formula  functional  remark  result
amorphous Si0.72Y0.21Al0.07O0.383N0.985  r²SCAN+rVV10  a learned potential made the glass  mean Born effective charge (BEC) on aluminum atoms 2.73 e; mean Born effective charge (BEC) on nitrogen atoms -2.49 e; mean Born effective charge (BEC) on oxygen atoms -2.13 e; mean Born effective charge (BEC) on silicon atoms 3.18 e; mean Born effective charge (BEC) on yttrium atoms 3.69 e
melt-quenched amorphous Si$_{24.5}$B$_{16.3}$O$_{30.8}$N$_{28.4}$  r²SCAN+rVV10  a learned potential made the glass  mean Born effective charge (BEC) on boron atoms 2.11 e; mean Born effective charge (BEC) on nitrogen atoms -2.06 e; mean Born effective charge (BEC) on oxygen atoms -1.78 e; mean Born effective charge (BEC) on silicon atoms 3.24 e
amorphous Sn75Zr11In9Zn5 oxide  r²SCAN+rVV10  a learned potential made the glass  mean Born effective charge (BEC) on indium atoms 3.45 e; mean Born effective charge (BEC) on oxygen atoms -2.13 e; mean Born effective charge (BEC) on tin atoms 4.12 e; mean Born effective charge (BEC) on zinc atoms 2.27 e; mean Born effective charge (BEC) on zirconium atoms 5.07 e
amorphous Hf0.85Lu0.09Si0.06O0.782N0.782  r²SCAN+rVV10  a learned potential made the glass  mean Born effective charge (BEC) on hafnium atoms 4.80 e; mean Born effective charge (BEC) on lutetium atoms 3.69 e; mean Born effective charge (BEC) on nitrogen atoms -3.26 e; mean Born effective charge (BEC) on oxygen atoms -2.65 e; mean Born effective charge (BEC) on silicon atoms 3.45 e
amorphous Sn51Zn49 oxide  r²SCAN+rVV10  a learned potential made the glass  mean Born effective charge (BEC) on oxygen atoms -2.07 e; mean Born effective charge (BEC) on tin atoms 4.02 e; mean Born effective charge (BEC) on zinc atoms 2.19 e
amorphous Si0.61La0.39O1.381N0.283  r²SCAN+rVV10  a learned potential made the glass  mean Born effective charge (BEC) on lanthanum atoms 4.01 e; mean Born effective charge (BEC) on nitrogen atoms -2.38 e; mean Born effective charge (BEC) on oxygen atoms -2.06 e; mean Born effective charge (BEC) on silicon atoms 3.20 e
amorphous 60.2Ta2O5–25Al2O3–14.8ZrO2 (mol%)  r²SCAN+rVV10  a learned potential made the glass  mean Born effective charge (BEC) on aluminum atoms 3.17 e; mean Born effective charge (BEC) on oxygen atoms -2.27 e; mean Born effective charge (BEC) on tantalum atoms 5.67 e; mean Born effective charge (BEC) on zirconium atoms 5.33 e
amorphous As38Ge31Se31  r²SCAN+rVV10  a learned potential made the glass  mean Born effective charge (BEC) on arsenic atoms -0.20 e; mean Born effective charge (BEC) on germanium atoms 1.98 e; mean Born effective charge (BEC) on selenium atoms -1.71 e
amorphous 36.2In2O3–46.2ZnO–17.7Ga2O3 (mol%)  r²SCAN+rVV10  a learned potential made the glass  mean Born effective charge (BEC) on gallium atoms 2.95 e; mean Born effective charge (BEC) on indium atoms 3.22 e; mean Born effective charge (BEC) on oxygen atoms -2.09 e; mean Born effective charge (BEC) on zinc atoms 2.13 e
amorphous 29.3In2O3–32.9SnO2–13.6Ga2O3–24.3WO3 (mol%)  r²SCAN+rVV10  a learned potential made the glass  mean Born effective charge (BEC) on gallium atoms 3.08 e; mean Born effective charge (BEC) on indium atoms 3.43 e; mean Born effective charge (BEC) on oxygen atoms -2.08 e; mean Born effective charge (BEC) on tin atoms 4.15 e; mean Born effective charge (BEC) on tungsten atoms 5.57 e
amorphous Ge40S60  r²SCAN+rVV10  a learned potential made the glass  mean Born effective charge (BEC) on germanium atoms 2.36 e; mean Born effective charge (BEC) on sulfur atoms -1.57 e
amorphous 54.5PbO–16.4Nb2O5–24.2HfO2–4.8Bi2O3 (mol%)  r²SCAN+rVV10  a learned potential made the glass  mean Born effective charge (BEC) on bismuth atoms 4.19 e; mean Born effective charge (BEC) on hafnium atoms 5.04 e; mean Born effective charge (BEC) on niobium atoms 5.63 e; mean Born effective charge (BEC) on oxygen atoms -2.61 e; mean Born effective charge (BEC) on lead atoms 3.16 e
amorphous 34SiO2–7TiO2–59TeO2 (mol%)  r²SCAN+rVV10  a learned potential made the glass  mean Born effective charge (BEC) on oxygen atoms -2.03 e; mean Born effective charge (BEC) on silicon atoms 3.74 e; mean Born effective charge (BEC) on tellurium atoms 4.19 e; mean Born effective charge (BEC) on titanium atoms 4.67 e
amorphous Si0.56Zr0.23B0.21O0.947N0.632  r²SCAN+rVV10  a learned potential made the glass  mean Born effective charge (BEC) on boron atoms 2.11 e; mean Born effective charge (BEC) on nitrogen atoms -2.33 e; mean Born effective charge (BEC) on oxygen atoms -1.99 e; mean Born effective charge (BEC) on silicon atoms 3.37 e; mean Born effective charge (BEC) on zirconium atoms 4.56 e
amorphous Si46C25N19H10 at 2.580 g/cm³  r²SCAN+rVV10  a learned potential made the glass  mean Born effective charge (BEC) on carbon atoms -2.52 e; mean Born effective charge (BEC) on hydrogen atoms -0.53 e; mean Born effective charge (BEC) on nitrogen atoms -2.82 e; mean Born effective charge (BEC) on silicon atoms 2.66 e
amorphous N50Si50 (2.854 g/cc)  r²SCAN+rVV10  a learned potential made the glass  mean Born effective charge (BEC) on nitrogen atoms -2.74 e; mean Born effective charge (BEC) on silicon atoms 2.74 e
amorphous Ge29Ga28Te26Se17  r²SCAN+rVV10  a learned potential made the glass  mean Born effective charge (BEC) on gallium atoms 2.22 e; mean Born effective charge (BEC) on germanium atoms 0.75 e; mean Born effective charge (BEC) on selenium atoms -2.29 e; mean Born effective charge (BEC) on tellurium atoms -1.76 e
amorphous Zr54Ta27Ti19 oxide  r²SCAN+rVV10  a learned potential made the glass  mean Born effective charge (BEC) on oxygen atoms -2.55 e; mean Born effective charge (BEC) on tantalum atoms 6.02 e; mean Born effective charge (BEC) on titanium atoms 4.80 e; mean Born effective charge (BEC) on zirconium atoms 5.36 e
amorphous 53.8Al2O3–18.5ZrO2–16.9BaO–10.8SiO2 (mol%)  r²SCAN+rVV10  a learned potential made the glass  mean Born effective charge (BEC) on aluminum atoms 2.73 e; mean Born effective charge (BEC) on barium atoms 2.70 e; mean Born effective charge (BEC) on oxygen atoms -1.93 e; mean Born effective charge (BEC) on silicon atoms 3.14 e; mean Born effective charge (BEC) on zirconium atoms 4.45 e
amorphous Hf33La26Al24Y17 oxide  r²SCAN+rVV10  a learned potential made the glass  mean Born effective charge (BEC) on aluminum atoms 2.79 e; mean Born effective charge (BEC) on hafnium atoms 4.71 e; mean Born effective charge (BEC) on lanthanum atoms 4.13 e; mean Born effective charge (BEC) on oxygen atoms -2.36 e; mean Born effective charge (BEC) on yttrium atoms 3.81 e
amorphous 43.6MgO–21.2Al2O3–35.2HfO2 (mol%)  r²SCAN+rVV10  a learned potential made the glass  mean Born effective charge (BEC) on aluminum atoms 2.80 e; mean Born effective charge (BEC) on hafnium atoms 4.59 e; mean Born effective charge (BEC) on magnesium atoms 2.06 e; mean Born effective charge (BEC) on oxygen atoms -2.09 e
amorphous 67.9ZrO2–19.1Ta2O5–4.3Nb2O5–8.6TiO2 (mol%)  r²SCAN+rVV10  a learned potential made the glass  mean Born effective charge (BEC) on niobium atoms 5.76 e; mean Born effective charge (BEC) on oxygen atoms -2.54 e; mean Born effective charge (BEC) on tantalum atoms 6.01 e; mean Born effective charge (BEC) on titanium atoms 4.89 e; mean Born effective charge (BEC) on zirconium atoms 5.42 e
amorphous 75ZrO2–25Nb2O5 (mol%)  r²SCAN+rVV10  a learned potential made the glass  mean Born effective charge (BEC) on niobium atoms 6.06 e; mean Born effective charge (BEC) on oxygen atoms -2.58 e; mean Born effective charge (BEC) on zirconium atoms 5.43 e
amorphous 80ZnO–20HfO2 (mol%)  r²SCAN+rVV10  a learned potential made the glass  mean Born effective charge (BEC) on hafnium atoms 4.80 e; mean Born effective charge (BEC) on oxygen atoms -2.20 e; mean Born effective charge (BEC) on zinc atoms 2.10 e
amorphous Sb32Ge7Se61  r²SCAN+rVV10  a learned potential made the glass  mean Born effective charge (BEC) on germanium atoms 2.60 e; mean Born effective charge (BEC) on antimony atoms 3.07 e; mean Born effective charge (BEC) on selenium atoms -1.90 e
amorphous 38.5Al2O3–51.9SiO2–9.6Ta2O5 (mol%)  r²SCAN+rVV10  a learned potential made the glass  mean Born effective charge (BEC) on aluminum atoms 2.83 e; mean Born effective charge (BEC) on oxygen atoms -1.80 e; mean Born effective charge (BEC) on silicon atoms 3.28 e; mean Born effective charge (BEC) on tantalum atoms 4.91 e
amorphous As19Se47Te34  r²SCAN+rVV10  a learned potential made the glass  mean Born effective charge (BEC) on arsenic atoms 1.75 e; mean Born effective charge (BEC) on selenium atoms -1.19 e; mean Born effective charge (BEC) on tellurium atoms 0.65 e
amorphous 40.9Al2O3–16.5Lu2O3–28.3HfO2–14.2SiO2 (mol%)  r²SCAN+rVV10  a learned potential made the glass  mean Born effective charge (BEC) on aluminum atoms 2.82 e; mean Born effective charge (BEC) on hafnium atoms 4.55 e; mean Born effective charge (BEC) on lutetium atoms 3.57 e; mean Born effective charge (BEC) on oxygen atoms -2.03 e; mean Born effective charge (BEC) on silicon atoms 3.31 e
amorphous 69TiO2–14.9Nb2O5–16.1HfO2 (mol%)  r²SCAN+rVV10  a learned potential made the glass  mean Born effective charge (BEC) on hafnium atoms 5.52 e; mean Born effective charge (BEC) on niobium atoms 6.32 e; mean Born effective charge (BEC) on oxygen atoms -2.60 e; mean Born effective charge (BEC) on titanium atoms 5.17 e
amorphous 81.8Ta2O5–18.2PbO (mol%)  r²SCAN+rVV10  a learned potential made the glass  mean Born effective charge (BEC) on oxygen atoms -2.52 e; mean Born effective charge (BEC) on lead atoms 3.25 e; mean Born effective charge (BEC) on tantalum atoms 6.23 e
amorphous Si49Te51  r²SCAN+rVV10  a learned potential made the glass  mean Born effective charge (BEC) on silicon atoms 1.02 e; mean Born effective charge (BEC) on tellurium atoms -0.98 e
amorphous 61.3In2O3–38.7SiO2 (mol%)  r²SCAN+rVV10  a learned potential made the glass  mean Born effective charge (BEC) on indium atoms 3.25 e; mean Born effective charge (BEC) on oxygen atoms -2.01 e; mean Born effective charge (BEC) on silicon atoms 3.26 e